At the PBEsol+DMFT level, Cr2Co3Ir3 in Fmmm (+2.25% uniaxial strain along [100]) shows a largest screened d-shell local moment in the paramagnetic phase of 0.935 μ_B, a maximum equal-time d-shell moment of 2.250 μ_B and a quasiparticle mass enhancement of 1.726.